With DFT-HSE06, we obtain for B4HfTa (space group Immm) an enthalpy of formation of -0.91 eV atom⁻¹.
With DFT-HSE06, we obtain for IrSbV (space group F-43m) (at 2.5 GPa) (remark: doubtful: the cells may be in different spin or electronic states, so their differences needn't come from the stated change) a lowest optical phonon frequency at Γ (imaginary shown as negative) of 150.7 cm⁻¹.
Calculations on Sr2YLaIr (space group P4/mmm) with AM05 yield an electronic DOS in a window of about ±0.2 eV centered on the Fermi energy of 1.019 states/eV per atom.
Calculations on At6H3LaSc2 (space group Cm) with PET-MAD-S 1.6+D3(BJ) (machine-learned potential) yield a cell volume per atom of 27.4 Å3/atom.
Calculations on AuPtRhSc (space group Pmmm) with SCAN+rVV10 yield an enthalpy of formation of -0.94 eV atom⁻¹.
With WC, we obtain for KNbO3 (space group Amm2) (+1.2% biaxial strain in the (001) plane) an E(ε) − E(0) of 3.867 meV atom⁻¹ and a half-trace of the in-plane stress tensor (compression negative) of 3.963 GPa.
Calculations on Au2BeS4Si (space group I-4) with DFT-PBEsol yield a cell volume per atom of 18.3 Å3/atom.
Calculations on LiNaSe3Zr (space group C2/m) (-1.6% biaxial strain in the (001) plane) with PET-MAD-S 1.6 (machine-learned potential) (remark: without LO-TO splitting) yield a maximum zone-center phonon frequency (no LO-TO splitting) of 295 cm⁻¹.